First-principles data

[HISS] zinc-blende boron arsenide, Mn-for-B substitution (Mn_B), M_tot = 4 μ_B at q = 0, M_tot = 5 μ_B at q = -1 (remark: such barriers missed their lab check, and real ones can be far lower): Marcus hole-capture barrier, q = -1 = 0.39 eV
[HISS] 4H-silicon carbide, complex formed by a missing C atom and a F-for-C substitution (v_C–F_C), C(k) and C(k) sites, total magnetization 0 μ_B (q = +3) and 1 μ_B (q = +2), metastable structure at q = +3 (remark: such values missed their lab check): Franck–Condon shift d_FC in charge state +3, from the geometry of charge state +2 = 0.62 eV, Huang–Rhys factor S for relaxation in charge state +3 from the geometry of charge state +2 = 13, effective phonon energy ħΩ in charge state +3, along the +3/+2 configuration coordinate = 42 meV, Franck–Condon shift d_FC in charge state +2, from the geometry of charge state +3 = 0.64 eV, Huang–Rhys factor S for relaxation in charge state +2 from the geometry of charge state +3 = 13, effective phonon energy ħΩ in charge state +2, along the +3/+2 configuration coordinate = 45 meV